Simulation summary

Calculations on Cl3CuK [Cmcm, orthorhombic] with HSE06 hybrid DFT yield a mean altermagnetic spin-splitting energy calculated with the HSE06 hybrid functional of 0.012 eV.
Calculations on Ca3Mn2O14Si4 [C2/c, monoclinic] with a test of r2SCAN+U's magnetic order (no splitting calculated) (remark: not an altermagnet) yield a mean altermagnetic spin-splitting energy calculated with the HSE06 hybrid functional of 0.000 eV.
Calculations on SrCa2LaMnFeNb2O12 [Cc] with HSE06 hybrid DFT yield a mean altermagnetic spin-splitting energy calculated with the HSE06 hybrid functional of 0.148 eV.
With a test of r2SCAN+U's magnetic order (no splitting calculated), we obtain for Cr4Li3O8 [P1, triclinic] (remark: not an altermagnet) a mean altermagnetic spin-splitting energy calculated with the HSE06 hybrid functional of 0.000 eV.
With a study of an altermagnet's splitting in HSE06 (with r2SCAN+rVV10's k-mesh correction), we obtain for Br6CoMn2 [Pnnm, orthorhombic] (remark: from a coarse k-mesh) a mean altermagnetic spin-splitting energy calculated with the HSE06 hybrid functional of 0.067 eV.
Calculations on K2MnO7V2 [P-42_1m, tetragonal] with HSE06 hybrid DFT yield a mean altermagnetic spin-splitting energy calculated with the HSE06 hybrid functional of 0.000 eV.
Calculations on SrN [C2/m] with a test of r2SCAN's magnetic order (no splitting calculated) (remark: not an altermagnet) yield a mean altermagnetic spin-splitting energy calculated with the HSE06 hybrid functional of 0.000 eV.
Calculations on As2CoO4 [P4_2/mbc, tetragonal] with HSE06 hybrid DFT yield a mean altermagnetic spin-splitting energy calculated with the HSE06 hybrid functional of 0.025 eV.
Calculations on Ba4Mn2O11SbTi [I4_1md, tetragonal] with HSE06 hybrid DFT yield a mean altermagnetic spin-splitting energy calculated with the HSE06 hybrid functional of 0.320 eV.
With a test of r2SCAN's magnetic order (no splitting calculated), we obtain for BaMn2P2 [I4/mmm, tetragonal] a mean altermagnetic spin-splitting energy calculated with the HSE06 hybrid functional of 0.000 eV.
With a test of r2SCAN's magnetic order (no splitting calculated), we obtain for Mn2TiO6 [P42/mnm] (remark: not an altermagnet) a mean altermagnetic spin-splitting energy calculated with the HSE06 hybrid functional of 0.000 eV.
Calculations on BiCrO3 [R3c] with HSE06 hybrid DFT yield a mean altermagnetic spin-splitting energy calculated with the HSE06 hybrid functional of 0.049 eV.
Calculations on CaCuO2 [I4_1/amd, tetragonal] with a test of r2SCAN+U's magnetic order (no splitting calculated) (remark: not an altermagnet) yield a mean altermagnetic spin-splitting energy calculated with the HSE06 hybrid functional of 0.000 eV.
With a test of r2SCAN+U's magnetic order (no splitting calculated), we obtain for O4TiV [C222_1, orthorhombic] (remark: not an altermagnet) a mean altermagnetic spin-splitting energy calculated with the HSE06 hybrid functional of 0.000 eV.
Calculations on Ag2MoO5 [I4_1/a, tetragonal] with HSE06 hybrid DFT yield a mean altermagnetic spin-splitting energy calculated with the HSE06 hybrid functional of 0.144 eV.
Calculations on Fe2O6PbTe [Cmc2_1, orthorhombic] with HSE06 hybrid DFT yield a mean altermagnetic spin-splitting energy calculated with the HSE06 hybrid functional of 0.015 eV.
With a test of r2SCAN+U's magnetic order (no splitting calculated), we obtain for Fe7O8 [P-1] (remark: not an altermagnet) a mean altermagnetic spin-splitting energy calculated with the HSE06 hybrid functional of 0.000 eV.
With a study of an altermagnet's splitting in HSE06 (with r2SCAN's k-mesh correction), we obtain for BaMn2SbP [I4mm] (remark: from a coarse k-mesh) a mean altermagnetic spin-splitting energy calculated with the HSE06 hybrid functional of 0.129 eV.
Calculations on NaRuO2F2 [P-421m] with a study of an altermagnet's splitting in HSE06 (with r2SCAN's k-mesh correction) (remark: from a coarse k-mesh) yield a mean altermagnetic spin-splitting energy calculated with the HSE06 hybrid functional of 0.155 eV.
With HSE06 hybrid DFT, we obtain for Br3HMn4Te2 [P222_1, orthorhombic] a mean altermagnetic spin-splitting energy calculated with the HSE06 hybrid functional of 0.404 eV.
Calculations on RbMnO2 [I-42d] with a test of r2SCAN+U's magnetic order (no splitting calculated) yield a mean altermagnetic spin-splitting energy calculated with the HSE06 hybrid functional of 0.000 eV.
Calculations on Fe2O5V [C2/c, monoclinic] with HSE06 hybrid DFT yield a mean altermagnetic spin-splitting energy calculated with the HSE06 hybrid functional of 0.239 eV.
With a test of r2SCAN+U's magnetic order (no splitting calculated), we obtain for FMnO4S [C2/c, monoclinic] (remark: not an altermagnet) a mean altermagnetic spin-splitting energy calculated with the HSE06 hybrid functional of 0.000 eV.
Calculations on HoCu2O4 [C2/c] with a study of an altermagnet's splitting in HSE06 (with r2SCAN's k-mesh correction) (remark: from a coarse k-mesh) yield a mean altermagnetic spin-splitting energy calculated with the HSE06 hybrid functional of 0.037 eV.
Calculations on CeCl6Mn [P4_2nm, tetragonal] with a test of r2SCAN+U's magnetic order (no splitting calculated) (remark: not an altermagnet) yield a mean altermagnetic spin-splitting energy calculated with the HSE06 hybrid functional of 0.000 eV.
With a test of r2SCAN+U's magnetic order (no splitting calculated), we obtain for MnTiO3F [Cc] (remark: not an altermagnet) a mean altermagnetic spin-splitting energy calculated with the HSE06 hybrid functional of 0.000 eV.
With a test of r2SCAN+U's magnetic order (no splitting calculated), we obtain for CeF6V [C2/m, monoclinic] (remark: not an altermagnet) a mean altermagnetic spin-splitting energy calculated with the HSE06 hybrid functional of 0.000 eV.
Calculations on Cs2F8Ni3 [C2/m, monoclinic] with a test of r2SCAN+U's magnetic order (no splitting calculated) (remark: not an altermagnet) yield a mean altermagnetic spin-splitting energy calculated with the HSE06 hybrid functional of 0.000 eV.
Calculations on CoFO3Ti [Cc, monoclinic] with HSE06 hybrid DFT yield a mean altermagnetic spin-splitting energy calculated with the HSE06 hybrid functional of 0.077 eV.
Calculations on AgCoF5 [C2/c, monoclinic] with a study of an altermagnet's splitting in HSE06 (with r2SCAN+U's k-mesh correction) (remark: from a coarse k-mesh) yield a mean altermagnetic spin-splitting energy calculated with the HSE06 hybrid functional of 0.022 eV.
With HSE06 hybrid DFT, we obtain for BaMnO3 [P-6m2] a mean altermagnetic spin-splitting energy calculated with the HSE06 hybrid functional of 0.006 eV.
Calculations on CuMoO4-III with a test of r2SCAN+U's magnetic order (no splitting calculated) (remark: not an altermagnet) yield a mean altermagnetic spin-splitting energy calculated with the HSE06 hybrid functional of 0.000 eV.